{"formula": "ordered In1.5Al0.5O3", "sg": "R3", "case": "-1.6% uniaxial strain along [0001]", "xc": "PBE", "calculated band gap [eV]": 1.65}